compound; space group; system; method; remark; result
ordered ZnS₀.₅Te₀.₅; R3m; -; HSE06@PBE; -; calculated Eg (direct) 1.111 eV
Pd-Cu-Sn compound Pd₂CuSn₄; R3̄m; (101̄1) slab, 3.7 Å thick film; r2SCAN; -; E_surf 0.70 J m⁻²
titanium ruthenium silicide (Ti₂RuSi₂); P4/mbm; -; r2SCAN+rVV10; doubtful: it includes the strain energy of another functional's geometry; formation energy -0.83 eV per atom
Nb-W compound NbW₂; P3̄m1; -; r2SCAN; -; "a-axis length 4.540 Å; c lattice constant 2.772 Å; crystal density 15.46 g/cc; nearest-neighbor distance averaged over all atoms 2.772 Å; minimum atomic pair distance r_min 2.772 Å"
Y-Ru-Ni compound Y₃Ru₂Ni; P4/mmm; neutral V_Y (14-fold site), 24-atom host supercell, chemical potentials taken from the elemental phases; r2SCAN+rVV10; doubtful: a label or description may not fit the structure that was computed; defect formation enthalpy ΔHf 5.52 eV
Pd-Au-Ag compound PdAuAg₆; P6̄m2; neutral V_Ag (site 2 of 2), 24-atom host supercell, chemical potentials taken from the elemental phases; r2SCAN; -; defect formation enthalpy ΔHf 0.97 eV
SrLaCo; Cmcm; (100) surface, 5.9 Å film; PET-OMat-S (machine-learned potential); doubtful: a label or description may not fit the structure that was computed; E_surf 0.32 J m⁻²
Gd₁₂AsO₁₇; P31m; -; PBEsol; -; largest atomic spin magnetic moment 6.879 μ_B